Within hybrid DFT (HSE06), O substituting for N (next to 6 In) in In6GaN7 in R-3 (14.3% O) is found to have a calculated largest spacing between adjacent energy levels near the Fermi level of 0.518 eV and a calculated gap between the highest occupied and lowest unoccupied levels of 0.000 eV. 21R-SiC was studied in hybrid DFT (HSE06), where its calculated largest spacing between adjacent energy levels near the Fermi level equals 2.744 eV and its calculated gap between the highest occupied and lowest unoccupied levels equals 2.744 eV. In the lab, SiC (R3m) shows a band gap of 2.86 eV (21R, 4.2 K, indirect, exciton gap (exciton binding energy not added)).